Computed values

According to PET-OMat-S (machine-learned potential), Hf3NiCo2 (P-3m1) has a formation energy of -0.40 eV atom⁻¹.